Computed values

According to r²SCAN+rVV10, CrVO2(OH)2 (Pm) has a ρ of 4.00 g/cc, an E_compound − E_competing phases of 40 meV atom⁻¹ and a cohesive energy of the solid of 5.10 eV per atom.